DFT results

formula & system & method & remark & harmonic O-H stretch wavenumber [cm-1] & O-H bond length [Å] & Bader charge of H [e] \\
\hline
interstitial H in amorphous In-Hf oxide (In:Hf = 5:1) & charge -1, as a hydroxyl whose O is bonded to In at 2.15 Å, In at 2.27 Å, with the next O 2.27 Å from H & r2SCAN & a learned potential made the glass; this method's wavenumbers just missed their lab check & 3726 & 0.966 & 0.56 \\
interstitial H in amorphous In-Ti oxide (In:Ti = 5:1) & charge -1, as a hydroxyl whose O is bonded to Ti at 2.23 Å, In at 2.28 Å, In at 2.34 Å, with the next O 1.76 Å from H & r2SCAN & a learned potential made the glass; this method's wavenumbers just missed their lab check & 3378 & 0.981 & 0.60 \\
interstitial H in amorphous In-Sn-Zn oxide (In:Sn:Zn = 4:1:1) & charge +1, as a hydroxyl whose O is bonded to Zn at 2.08 Å, In at 2.16 Å, In at 2.36 Å, with the next O 1.91 Å from H & r2SCAN & a learned potential made the glass; this method's wavenumbers just missed their lab check & 3555 & 0.973 & 0.59 \\
interstitial H in amorphous In-W-Zn-O with an In:W:Zn atomic ratio of 3:1:2 & +1 charge state, Zn–OH–In hydroxyl, d(Zn–O) = 1.97 Å, d(In–O) = 2.11 Å, d(H···O) = 2.01 Å to the next O & r2SCAN & a learned potential made the glass; this method's wavenumbers just missed their lab check & 3633 & 0.970 & 0.60 \\
interstitial H in amorphous Al-Sn-Zn oxide (Al:Sn:Zn = 1:2:4) & charge -1, as a hydroxyl whose O is bonded to Zn at 2.03 Å, Zn at 2.07 Å, Sn at 2.22 Å, with the next O 1.72 Å from H & r2SCAN & a learned potential made the glass; this method's wavenumbers just missed their lab check & 3048 & 1.000 & 0.64 \\
hydrogen interstitial defect in a-In-Ta-O, In/Ta = 5/1 & q = -1, hydroxyl site: O coordinated by In (2.10 Å), In (2.10 Å), next O 1.82 Å away from H & r2SCAN & a learned potential made the glass; this method's wavenumbers just missed their lab check & 3301 & 0.985 & 0.63 \\
hydrogen interstitial defect in a-Ga-Zn-O, Ga/Zn = 1/5 & +1 charge state, Ga–OH–Zn hydroxyl, d(Ga–O) = 1.93 Å, d(Zn–O) = 2.10 Å, d(H···O) = 1.68 Å to the next O & r2SCAN & a learned potential made the glass; this method's wavenumbers just missed their lab check & 3210 & 0.991 & 0.62 \\